Simulation summary

Calculations on N at the Σ13(431)[-111] symmetric tilt GB in bcc Mo (interstitial solute, areal density 3.95 nm⁻²) with PBEsol + Landauer transport (remark: the same calculation in r2SCAN missed its lab check on pure metals' clean boundaries; may not be converged) yield a ΔRA relative to the clean boundary of 0.131 fΩ m², a Sharvin-corrected specific resistance of 0.902 fΩ m², a R̄ of 52.5 % and a specific Landauer conductance (per unit area) of 0.5818 ×10¹⁵ S/m².

Calculations on C at the asymmetric 52.2° grain boundary (3 -4 0)/(2 -11 10) (Σ75) in fcc Cu (lowest arrangement found, 2.09 solute atoms per nm²) with r2SCAN + Landauer transport (remark: this method missed its lab check on pure metals' clean boundaries; may depend on the cell's size; may not be converged) yield a ΔRA relative to the clean boundary of 0.113 fΩ m², a Sharvin-corrected specific resistance of 0.309 fΩ m², a R̄ of 26.5 % and a specific Landauer conductance (per unit area) of 0.8583 ×10¹⁵ S/m².